Simulation summary

crystal	symmetry	functional	result
NaCrP2S7	C2	r²SCAN	hole effective mass at 7° from [10−1] 3.1 m₀; hole effective mass at 10° from [101] 6.3 m₀; mh* along b 6.4 m₀
monoclinic rubidium thallium neptunium oxide Rb2Tl3NpO6	C2/m	r²SCAN	mh* along b 0.78 m₀; valence-band hole effective mass at an angle of 6° to the reciprocal axis c* 1.4 m₀; hole effective mass mh* at 6° from [100] 2.1 m₀
orthorhombic francium neptunium oxide Fr2NpO3	Cmc21	r2SCAN+rVV10	mh* along c 2.1 m₀
monoclinic bismuth manganese bromide BiMnBr5	C2/c	r2SCAN+U+rVV10	out-of-plane hole effective mass (⊥ ab) 0.46 m₀; hole effective mass along a 0.82 m₀; mh* along b 11 m₀
monoclinic C8H24Cl2N2Si4	P21/c	r2SCAN+rVV10	hole effective mass mh* at 4° from [100] 3.4 m₀; valence-band hole effective mass at an angle of 4° to the reciprocal axis c* 18 m₀; mh* along b 22 m₀
NiZrBr6	P-31m	r2SCAN+U+rVV10	mh (∥ ab) 1.8 m₀; mh* along c 2.2 m₀
C26H18F8N4O8	P-1	r2SCAN+rVV10	hole effective mass along a 4.8 m₀
monoclinic NbOBr2Cl	C2	r2SCAN+rVV10	mh* along b 0.97 m₀; hole effective mass mh* at 4° from [100] 4.8 m₀; valence-band hole effective mass at an angle of 4° to the reciprocal axis c* 27 m₀
orthorhombic PuCl2F2	Cmmm	r2SCAN+rVV10	mh* along b 9.4 m₀; mh* along c 16 m₀; hole effective mass along a 21 m₀
Na3Sc3NpSe8	R-3m	r2SCAN+rVV10	mh (∥ ab) 3.5 m₀; mh* along c 33 m₀
monoclinic Sc4N2S3	C2/m	r²SCAN	valence-band hole effective mass at an angle of 9° to the reciprocal axis c* 0.32 m₀; mh* along b 1.2 m₀; hole effective mass mh* at 9° from [100] 4.4 m₀
triclinic C20H16MnN6O10	P-1	r2SCAN+rVV10	hole effective mass along a 13 m₀
Tl4Ru2OCl10	I4/mmm	r2SCAN+rVV10	mh (∥ ab) 1.4 m₀; mh* along c 0.59 m₀
monoclinic C4H5LiO6	P21	r2SCAN+rVV10	hole effective mass at 2° from [101] 3.1 m₀; hole effective mass at 20° from [10−1] 26 m₀; mh* along b 47 m₀
monoclinic C14H12BrF3O2	P21	r2SCAN+rVV10	hole effective mass at 2° from [101] 24 m₀; mh* along b 26 m₀
Sb2(SO4)3	P21/c	r²SCAN	mh* along b 1.4 m₀; hole effective mass at 10° from [101] 15 m₀; hole effective mass at 11° from [10−1] 28 m₀